Computed values

Crystal & Symmetry & System & Method & Remark & Result \\
\hline
Al(CH$_{3}$)$_{2}$Cl/Al-terminated RuAl(100) with an O precoverage of 16.7 nm⁻² & - & periodic surface cell of 1.07 square nanometres & rev-vdW-DF2 & this method missed its lab check on clean surfaces; the surface itself rearranges; the layer rearranges into a lower form than its reference; it may split as it lands; the layer has a lower arrangement that the search missed & adsorption energy (negative values indicate binding) -2.61 eV \\
bare (010) β-Ga$_{2}$O$_{3}$ & - & F atom (in F5W; bonded to W; F-W 1.86 Å) of reacted WF6 (split into F5W (on Ga and O) and F (on Ga)), surface coverage 0.73 nm⁻² & r2SCAN ΔSCF on r2SCAN+rVV10 geometries & its lab check passed, but had no case like this; the surface is metastable, as it has a lower form; other products may be lower; less sure, as electrons probably drifted into a level that the hole pulls down & F 1s BE (vs. E$_{vac}$ of the adsorbate-free surface, one-point calibration to experiment) 690.66 eV \\
the gas-phase ligand exchange MoO2Cl2 + SiF4 → MoO2ClF + SiClF3 & - & - & transition-state theory with Eckart tunneling on ωB97M-V//ωB97X-D3(BJ) & not checked against measurements & log10 of the bimolecular rate constant in cm³/(molecule·s) at 100 °C (high-pressure limit) -28.7; log10 of the bimolecular rate constant in cm³/(molecule·s) at 200 °C (high-pressure limit) -25.8; log10 of the bimolecular rate constant in cm³/(molecule·s) at 300 °C (high-pressure limit) -23.8; log10 of the bimolecular rate constant in cm³/(molecule·s) at 400 °C (high-pressure limit) -22.4 \\
GeTe & R3m & polar rhombohedral phase, resolved shear on (11$\bar{2}$0) in [$\bar{1}$101], other stresses zero & r²SCAN & - & change in volume when sheared to 1.4% strain 0.0 %; change in volume when sheared to 3.5% strain 0.3 %; change in volume when sheared to 5.2% strain 0.8 % \\
gas-phase dissociation CoCp(CO)(NCMe)⁺ → Co(CO)(NCMe) + Cp⁺ & - & NCMe: acetonitrile & ωB97M-V//ωB97X-D3(BJ) & not checked against measurements; the double hybrid and the other functionals disagree & dissociation energy at 0 K 5.52 eV \\
amorphous Ga-Zn-O with Ga:Zn = 2:1 & - & Zn atom (bonded to 4 O; 3.56 Å from the defect) at an O vacancy holding two H (charge 0; as two H on metals; the missing O was bonded to 2 Ga and 1 Zn; nearest metals Ga at 1.7 Å, Ga at 1.9 Å, Zn at 2.0 Å, Zn at 3.0 Å and Ga at 3.1 Å) & r²SCAN & not checked against measurements; a learned potential made the glass; with the core hole its sign may differ & initial-state chemical shift of the Zn 1s binding energy from its mean in the defect-free film 0.14 eV; Zn 1s binding energy shift without final-state effects, relative to the same atom in the absence of the defect 0.06 eV \\
silicon (100) surface in the 2×1 reconstruction with one hydrogen atom at each end of every dimer & - & etch step (*Si)2(*SiH)SiF + HF(g) → (*Si)(*SiH)SiF2 + *SiH (HF breaking the Si-Si back bond; doped with P; P in place of a subsurface Si, two bonds from the site), lateral cell size: 1.18 nm² & transition-state theory on HSE06-D3(BJ)//r2SCAN+rVV10 & r2SCAN+rVV10 missed its lab check on barriers; a state is metallic, and so sensitive to the k-mesh; for very heavy doping, and the dopant's effect is uncertain by about 0.1 eV; its electronic state is in doubt & log₁₀[r(1 Torr, 25 °C)/s⁻¹] for reaction from the gas phase (r per free site) -19.2; log₁₀[r(1 Torr, 250 °C)/s⁻¹] for reaction from the gas phase (r per free site) -9.5; log₁₀[r(1 Torr, 600 °C)/s⁻¹] for reaction from the gas phase (r per free site) -4.3; log base 10 of the per-second reaction rate constant of the adsorbed species at 25 °C -14.6; log base 10 of the per-second reaction rate constant of the adsorbed species at 250 °C -2.9; log base 10 of the per-second reaction rate constant of the adsorbed species at 600 °C 3.3 \\
ZrSiO$_{4}$ & I4$_{1}$/amd & missing O atom paired with La at the Zr position, charge -2, spin 1/2, about Cs symmetry, nucleus: O with 1 Si at 1.72 Å and 2 Zr at 2.08 to 2.21 Å, 4.37 Å from the atom with the most spin, mean of 2 alike & r2SCAN on HSE06 geometries & - & N↑ − N↓ in the atom's Voronoi cell 0.015 electrons \\